First-principles data

According to r²SCAN, Hg2MgZn3S6 [Cm] (+4.5% shear strain between [001] and [010]) has an energy relative to the unstrained structure of 3.082 meV/atom and a shear stress of 0.995 GPa. According to PET-OMAD-S (machine-learned potential), Al<sub>4</sub>BP<sub>5</sub> [R3m, No. 160] (lattice fixed to that of Al<sub>4</sub>BAs<sub>5</sub>) (remark: without LO-TO splitting) has a highest-frequency Γ mode without LO–TO splitting of 636 cm^-1. At the M08-HX level, VRuBi [F-43m, No. 216] shows a computed minimum vertical band gap of 3.973 eV. At the PET-OMat-S (machine-learned potential) level, Sc<sub>2</sub>Zn<sub>2</sub>Sn [Cmmm, No. 65] shows a Hill-averaged shear modulus G<sub>H</sub> of 42.24 GPa, a Young's modulus (Voigt–Reuss–Hill average) of 106.5 GPa, a Voigt-Reuss-Hill Poisson ratio ν<sub>VRH</sub> of 0.261, a v<sub>L</sub> (polycrystal) of 4.756 km s⁻¹, a speed of sound (shear waves, polycrystal) of 2.704 km s⁻¹ and a Θ<sub>D</sub> (elastic) of 332.4 K. At the PET-MAD-S 1.6 (machine-learned potential) level, TaVWRu [P4mm, No. 99] (-1.5% axial strain in the [110] direction) shows a cell volume per atom of 15 Å3/atom. According to r²SCAN, CaLa<sub>2</sub>YRu [P4/mmm, No. 123] (lattice fixed to that of SrLa<sub>2</sub>YRu) has a density of electronic states g(E) within roughly 0.2 eV on either side of the Fermi level of 0.976 states/eV per atom, a direction-averaged ω<sub>p</sub> of 2.970 eV, a basal-plane Drude plasma energy ħω_p of 3.011 eV, an intraband plasma frequency ω<sub>p</sub> (E ∥ c) of 2.886 eV, a direction-averaged ρλ of 21.81 10⁻¹⁶ Ω m² and a resistivity–mean free path product in the basal plane of 22.14 10⁻¹⁶ Ω m². According to PET-OMAD-S (machine-learned potential), PbSi<sub>3</sub>CGe<sub>3</sub> [Amm2, No. 38] has a lowest zone-center optical phonon frequency (negative if imaginary) of 46.92 cm^-1. At the HSE level, NaBeSb [P-6m2, No. 187] shows a ΔE<sub>f</sub> of -0.2 eV/atom. At the LDA level, NbV4W [F-43m] shows a density of electronic states g(E) within roughly 0.2 eV on either side of the Fermi level of 0.561 states/eV per atom. According to PET-OMAD-S (machine-learned potential), BaMg<sub>3</sub> [P6<sub>3</sub>/mmc, No. 194] has a cell volume per atom of 32 Å3/atom. At the PET-MAD-S 1.6 (machine-learned potential) level, AgCu<sub>2</sub>Al [Ama2, No. 40] shows a Hill-averaged shear modulus G<sub>H</sub> of 49.11 GPa, a Young's modulus (Voigt–Reuss–Hill average) of 129.8 GPa, a Voigt-Reuss-Hill Poisson ratio ν<sub>VRH</sub> of 0.322, a v<sub>L</sub> (polycrystal) of 4.839 km s⁻¹, a speed of sound (shear waves, polycrystal) of 2.480 km s⁻¹ and a Θ<sub>D</sub> (elastic) of 346.3 K. At the PET-OMAD-S (machine-learned potential) level, ordered Ge<sub>0.2</sub>Si<sub>0.8</sub> [I-4m2, No. 119] (at 1.5 GPa) shows a cell volume per atom of 20 Å3/atom. According to r²SCAN, cubic inverse perovskite Ca<sub>3</sub>GeO (at 4 GPa) (remark: doubtful) has a lowest zone-center optical phonon frequency (negative if imaginary) of 98.90 cm^-1. According to HSE06+BSE, Cs<sub>3</sub>TeO<sub>4</sub>F [P-43m, No. 215] (+1.5% biaxial strain parallel to (111)) has a binding energy of the lowest Q = 0 exciton of 2.691 eV and an energy of the lowest optically active exciton of 3.468 eV. According to r²SCAN, Mo<sub>3</sub>Pt [Pm-3n, No. 223] (lattice fixed to that of Nb<sub>3</sub>Pt) has an average nearest-neighbour interatomic distance of 2.661 angstrom and a mean Mo-site bond distance (CN = 14) of 3.003 angstrom. At the PET-MAD-S 1.6 (machine-learned potential) level, Hf<sub>2</sub>ZrNbN<sub>4</sub> [P-6m2, No. 187] shows a bulk modulus B<sub>0</sub> of 231 GPa. At the AM05 level, Sr2Bi2S5 [C2/m] shows an electron effective mass of 0.34 m_e. According to GGA-PBEsol, Sr<sub>2</sub>SiAl<sub>7</sub> [P-4m2, No. 115] (remark: without LO-TO splitting) has a highest-frequency Γ mode without LO–TO splitting of 376 cm^-1. According to r²SCAN, ZrInSn [Cmcm] has a lattice parameter along the a axis of 4.170 angstrom, a cell parameter along the b axis of 15.57 angstrom, a lattice parameter c of 4.197 angstrom, a crystallographic density D<sub>x</sub> of 7.915 g cm⁻³ and an average nearest-neighbour interatomic distance of 2.971 angstrom. According to r²SCAN+rVV10, Pt<sub>3</sub>Au<sub>2</sub> [P-3m1, No. 164] has a density of electronic states g(E) within roughly 0.2 eV on either side of the Fermi level of 0.897 states/eV per atom. According to PBEsol+D3, HgZn<sub>5</sub>S<sub>3</sub>Se<sub>3</sub> [P3m1, No. 156] has an electron effective mass of 0.11 m_e. At the GGA-PBEsol level, VMo [Pm-3m, No. 221] (periodic 1/1 multilayer) shows a ΔE<sub>f</sub> of -0.1 eV/atom. At the LAK level, ScPtP [F-43m, No. 216] shows a computed bandgap of 0.3 eV. At the MACE-MPA-0+D3(BJ) (machine-learned potential) level, HOF [P2<sub>1</sub>2<sub>1</sub>2<sub>1</sub>, No. 19] (at 3 GPa) (remark: doubtful: it relaxed to a cell whose proportions differ from the given one's by over 8%; without LO-TO splitting) shows a highest-frequency Γ mode without LO–TO splitting of 2924 cm^-1.